MACE-MPA-0 (machine-learned potential) run on orthorhombic TiNbGe4 in No. 22 finished: shear modulus (Hill average) = 103.3 GPa, Young's modulus (Hill average) = 254.0 GPa, Poisson's ratio (Hill average) = 0.229, longitudinal speed of sound in a polycrystal = 6.327 km/s, transverse speed of sound in a polycrystal = 3.750 km/s, elastic Debye temperature = 488.2 K